Computed values

[r2SCAN meta-GGA] zinc-blende GaP (F-43m), Sn on P's site, charge -1: 4-atom average of the Ga net atomic charge (Bader) at 2.5 Å from the defect center = 0.56 e, 12-atom average of the P net atomic charge (Bader) at 3.9 Å from the defect center = -0.80 e
[r2SCAN meta-GGA] cubic GaAs, pair made of Mg replacing Ga and an As vacancy, charge -2: Bader atomic charge at a single Ga site (distance to defect centre: 2.3 Å) = 0.09 e, Bader atomic charge at a single Ga site (distance to defect centre: 2.6 Å) = 0.40 e, Bader atomic charge at a single Ga site (distance to defect centre: 2.7 Å) = 0.39 e, 3-atom average of the As net atomic charge (Bader) at 3.2 Å from the defect center = -0.89 e, 2-atom average of the As net atomic charge (Bader) at 3.8 Å from the defect center = -0.66 e, Bader atomic charge at a single As site (distance to defect centre: 4.0 Å) = -0.67 e